First-principles data

Within r²SCAN+rVV10, the (130) facet of CdYCsSe3 (space group Cmcm) is found to have a surface formation energy of 0.44 J/m^2. Within r²SCAN, the (001) facet of chalcopyrite SnZnP2 (space group I-42d) (remark: may be polar) is found to have a surface formation energy of 1.06 J/m^2.